| formula | symmetry | case | functional | remark | ideal biaxial tensile strength σid (first peak in true stress) [GPa] | engineering strain at the ideal biaxial strength [%] |
|---|---|---|---|---|---|---|
| indium monoarsenide | F-43m, no. 216 | biaxial tension, εxx = εyy, σzz = 0, z ⊥ (110) | RPBE | not checked against measurements | 7.22 | 16 |